With r2SCAN, we obtain for an added Mo atom in a-GeSe2 (charge +3, mean over cells' lowest sites) (remark: this method missed its lab check; a learned potential made the glass; the guest binds to a flaw of the glass in some cells; charge or spin leaves the guest in some cells) a first-neighbour distance of the Mo atom of 2.38 Å.
Calculations on an interstitial Mo impurity in a-Si:H with hydrogen concentration of 10 at.% (charge +1, mean over cells' lowest sites) with r2SCAN (remark: this method missed its lab check; a learned potential made the glass; charge or spin leaves the guest in some cells) yield a first-neighbour distance of the Mo atom of 2.04 Å.
Calculations on Mo substituting for Ru at an ⟨a⟩-type edge dislocation on the prismatic plane in hexagonal Ru (P63/mmc) (Burgers vector 1/3⟨11-20⟩, line along [0001], glide plane (1-100), one defect per 8.5 Å of line) with PBEsol yield a distance between Mo and its closest neighboring atom at the core of 2.6 Å, a q_Löwdin(Mo) at the dislocation core of 0.18 e, a lowest-energy site to core center distance of 1.6 Å and an excess Voronoi volume of the lowest-energy site, evaluated in the undecorated dislocation core of 21.2 %.